Calculated properties

Within DFT-r2SCAN, Mg4CuO5 (I4/mmm, tetragonal) is found to have a volume of 9 Å³ per atom.
SnZrO3 (R-3, rhombohedral) was studied in CAM-B3LYP, where its theoretical widest gap near the Fermi level equals 5.923 eV and its theoretical gap between filled and empty levels equals 5.923 eV.
The (001) surface of Pd2Au2AgCu2 (C2/m) (5.9 Å film) was studied in DFT-HSE06 (remark: doubtful), where its work function equals 4.4 eV.
Hf2Al2Si2C5 (R3m, rhombohedral) was studied in DFT-PBEsol, where its density of states within about 0.4 eV of the Fermi level equals 0.164 states/eV per atom.
A neutral W vacancy defect in NbO-type WN (48-atom cell, N-rich growth conditions) was studied in DFT-r2SCAN, where its formation energy equals 3.4 eV.
Within HSEsol, a (110) slab of Ta3W2Ru (P4/mmm, tetragonal) (slab thickness = 9.0 Å) is found to have a density of states within about 0.2 eV of the Fermi level of 0.576 states/eV per atom.
CuAlSe2 (P4_2/m, tetragonal) was studied in r2SCAN+D3(BJ), where its formation energy equals -0.6 eV per atom.
Within PET-OMat-S (machine-learned potential), Zr4AuGe (P4/mcc, tetragonal) (remark: without LO-TO splitting) is found to have a highest zone-center phonon of 224 cm⁻¹.
A (110) slab of ZrSnS4 (Imma, orthorhombic) (slab thickness = 10.3 Å) was studied in DFT-r2SCAN, where its surface energy equals 0.4 J/m².
Fe5Co6Al (Immm, orthorhombic) was studied in DFT-HSE06 (remark: doubtful: it includes the strain energy of another functional's geometry), where its formation energy equals -0.4 eV per atom.
Within DFT-HSE06, a (110) film of TiV2 (about 9 Å thick, with Hf for the outermost Ti) is found to have a density of states within about 0.2 eV of the Fermi level of 0.985 states/eV per atom.
A (110) slab of ordered Hf0.5Ti1.5CN (P4mm, tetragonal) (slab thickness = 6.5 Å) was studied in vdW-DF-C09, where its work function equals 3.3 eV.
A (100) slab of VPd5 (Cmmm, orthorhombic) (slab thickness = 3.8 Å) was studied in DFT-PBEsol, where its theoretical band gap equals 0.0 eV.
Ti2Fe3As2 (R3m, rhombohedral) was studied in r2SCAN0, where its theoretical widest gap near the Fermi level equals 2.565 eV and its theoretical gap between filled and empty levels equals 2.565 eV.
Zr-site Ta in ordered Zr0.5Ti0.5Se2 (P2/m, monoclinic) (substituted fraction x = 1/4) was studied in HSEsol, where its density of states within about 0.4 eV of the Fermi level equals 0.271 states/eV per atom.
Within MACE-MPA-0+D3(BJ) (machine-learned potential), ordered CdS0.6Se0.2Te0.2 (Imm2, orthorhombic) (remark: without LO-TO splitting) is found to have a highest zone-center phonon of 265 cm⁻¹.
Within DFT-r2SCAN, δ3-MoN is found to have a density of states within about 0.4 eV of the Fermi level of 0.363 states/eV per atom.
Within vdW-DF3-opt2, SrPdIn (Pnma, orthorhombic) is found to have a density of states within about 0.4 eV of the Fermi level of 0.525 states/eV per atom.
The (10-10) surface of CaAu2AgZn2 (P-3m1) (7.7 Å film) was studied in DFT-HSE06 (remark: doubtful: it includes the strain energy of another functional's geometry), where its surface energy equals 1.1 J/m².
Ti3TaC (C2/m, monoclinic) was studied in DFT-PBEsol, where its density of states within about 0.4 eV of the Fermi level equals 0.972 states/eV per atom.
double perovskite Ca2FeOsO6 (P21/c) was studied in DFT-PBEsol (remark: doubtful), where its largest spin moment on one atom equals 3.556 μB.
Li3OsO4 (C2/m) was studied in DFT-PBEsol (remark: not the ground state), where its density of states within about 0.2 eV of the Fermi level equals 0.357 states/eV per atom, its spin polarisation near the Fermi level equals 52.39 % and its largest spin moment on one atom equals 1.005 μB.
The (110) surface of Ca4YIn5 (P4/mmm) (10.7 Å film) was studied in DFT-r2SCAN, where its surface energy equals 0.7 J/m².
A (110) slab of CaLaNiCu (Amm2, orthorhombic) (slab thickness = 8.5 Å) was studied in DFT (LDA), where its work function equals 3.1 eV.